{"compound": "(001)-oriented orthorhombic Sr2CaWO6 surface", "space_group": "Pmmn, #59", "method": "r²SCAN", "surface energy per unit area [J/m2]": 0.90}
{"compound": "(221)-oriented Heusler MgNi2Sb surface", "system": "NSP calculation", "method": "r2SCAN+rVV10", "remark": "perhaps lowered by a distortion", "surface energy per unit area [J/m2]": 1.14}
{"compound": "(0001)-oriented trigonal SrZn2P2 surface", "space_group": "P-3m1, #164", "method": "r2SCAN+rVV10", "surface energy per unit area [J/m2]": 0.74}
{"compound": "(211)-oriented CsCl-type ThBi surface", "method": "r²SCAN", "surface energy per unit area [J/m2]": 0.71}
{"compound": "(001)-oriented orthorhombic ThNbC2 surface", "space_group": "Pnma, #62", "method": "r2SCAN+rVV10", "surface energy per unit area [J/m2]": 2.27}
{"compound": "Sc2Rh3Ge5", "space_group": "C2/c", "system": "(021) surface", "method": "r²SCAN", "surface energy per unit area [J/m2]": 1.13}
{"compound": "MgGa5O8", "space_group": "F-43m", "system": "(111) surface", "method": "r²SCAN", "surface energy per unit area [J/m2]": 0.32}
{"compound": "(0001)-oriented trigonal holmium oxysulfide surface", "space_group": "P-3m1, #164", "method": "r2SCAN+rVV10", "surface energy per unit area [J/m2]": 1.33}
{"compound": "(211)-oriented cubic Y4Ir7Ga6 surface", "space_group": "Im-3m, #229", "method": "r²SCAN", "surface energy per unit area [J/m2]": 1.66}
{"compound": "SbTeSe3", "space_group": "P21/m", "system": "(012) surface", "method": "r2SCAN+rVV10", "remark": "perhaps lowered by a distortion", "surface energy per unit area [J/m2]": 0.19}
{"compound": "(211)-oriented cubic YbNi4Cd surface", "space_group": "F-43m, #216", "method": "r²SCAN", "surface energy per unit area [J/m2]": 1.80}
{"compound": "(110)-oriented orthorhombic NaErTi2O6 surface", "space_group": "Pmn2_1, #31", "method": "r2SCAN+rVV10", "surface energy per unit area [J/m2]": 1.57}
{"compound": "ZnSe", "space_group": "P6222", "system": "(10-10) surface", "method": "r2SCAN+rVV10", "surface energy per unit area [J/m2]": 0.51, "lab value": "ZnSe (F-43m): surface energy 0.6 J/m² ((110) face, fracture energy, fracture experiments)"}
{"compound": "SrSb3", "space_group": "C2/m", "system": "(001) surface", "method": "r²SCAN", "surface energy per unit area [J/m2]": 0.31}
{"compound": "(110)-oriented tetragonal ZrRhCu2 surface", "space_group": "I4/mmm, #139", "method": "r2SCAN+rVV10", "surface energy per unit area [J/m2]": 2.34}
{"compound": "(30-1)-oriented monoclinic Li5Mg2Ag5 surface", "space_group": "C2/m, #12", "method": "r²SCAN", "surface energy per unit area [J/m2]": 0.73}